Simulation summary

formula	symmetry	system	theory	remark	result
Nb2CS MAX phase	P63/mmc	dilute Co solute	r²SCAN	it replaces C; with a chemical potential of -1.2 eV for the replaced atom	heat of solution from its element 0.56 eV
NiAs-type AuSn	-	single zinc impurity atom	r²SCAN	it replaces Sn; with a chemical potential of -0.26 eV for the replaced atom	heat of solution from its element -0.24 eV
tetragonal AlFe$_2$Mn	I4mm	single cobalt impurity atom	r²SCAN	it replaces Fe; with a chemical potential of -0.05 eV for the replaced atom	heat of solution from its element -0.19 eV
MnP-type palladium monosilicide	Pnma	single rhodium impurity atom	r²SCAN	it replaces Pd; with a chemical potential of -1.02 eV for the replaced atom	heat of solution from its element -1.89 eV
tetragonal ordered InSb$_{0.5}$As$_{0.5}$	P$\bar{4}$m2	single platinum impurity atom	r2SCAN+rVV10	it replaces Sb; with a chemical potential of -0.4 eV for the replaced atom	heat of solution from its element 0.74 eV
tetragonal SRO	I4/mcm	single platinum impurity atom	r²SCAN	it replaces Ru; with a chemical potential of -1.12 eV for the replaced atom	heat of solution from its element 1.05 eV
Mo3S4	R-3	dilute Cu solute	r²SCAN	it replaces S; with a chemical potential of -1.47 eV for the replaced atom	heat of solution from its element 1.61 eV
body-centered cubic molybdenum	-	single silicon impurity atom	r²SCAN	it replaces Mo	heat of solution from its element -0.58 eV; heat of solution at saturation 0.74 eV; change of volume -3.6 Å³ per solute atom; strongest binding with a neighbouring vacancy 0.11 eV
half-Heusler AuMnSb	-	single molybdenum impurity atom	r²SCAN	it replaces Au; with a chemical potential of -0.23 eV for the replaced atom	heat of solution from its element 1.22 eV
cubic Fe$_2$NZr$_4$	Fd$\bar{3}$m	single tantalum impurity atom	r²SCAN	it replaces Zr; with a chemical potential of 0.0 eV for the replaced atom	heat of solution from its element -0.49 eV
trigonal divanadium carbide	P$\bar{3}$m1	single selenium impurity atom	r²SCAN	it replaces C; with a chemical potential of -1.68 eV for the replaced atom	heat of solution from its element 2.11 eV
trigonal CHf$_6$O	P$\bar{3}$1c	single aluminum impurity atom	r²SCAN	it replaces Hf; with a chemical potential of -0.06 eV for the replaced atom	heat of solution from its element 0.85 eV